Calculated properties

Crystal & Symmetry & Functional & Result \\
\hline
Ta3Se2 & Aem2 & r²SCAN+rVV10 & B_0 100 GPa \\
HfAu5 & C2/m & DFT (r2SCAN) & B_0 148 GPa \\
HgZnTe2 & R3m & r²SCAN+rVV10 shifted to the HSE06 gap & RI (long-wavelength limit) 3.09; ion-clamped dielectric constant 9.58; n(589 nm) 3.47; optical anisotropy Δn in the long-wavelength limit 0.026; birefringence at 589 nm 0.142; threshold energy for direct absorption of 1 per micrometer 0.90 eV \\
Tl2PuO2F4 & C2/m & r²SCAN+U & μ_0M 0.15 T \\
C18H20N6O10 & C2 & r²SCAN+rVV10 & ⟨V_Bader⟩(C) 9.2 Å^3; ⟨V_Bader⟩(H) 4.2 Å^3; ⟨V_Bader⟩(O) 16.4 Å^3; ⟨V_Bader⟩(N) 10.6 Å^3 \\
C16 Zr2Rh & - & DFT (r2SCAN) & ΔH_f -0.58 eV/atom \\
Fr2NiVS4 & Fddd & r²SCAN+rVV10 & average on-site plus induced spin moment μ_s per Ni 1 μB \\
EuYb2SbI3 & P4/mmm & r²SCAN+rVV10 & magnetic moment at the Eu site 6.88 μB; magnetic moment at the Sb site -0.03 μB \\